optB88-vdW predicts that an arsenic substitutional on selenium (site 1 of 3) in NbSn2S3Se3 (space group P3m1) (1 of 12 replaced) has a density of states within about 0.4 eV of the Fermi level of 0.246 states/eV per atom.
r2SCAN meta-GGA gives the (10-10) AuAg5 surface (space group P-62m) (17.1 Å thick film) a work function of 4.13 eV.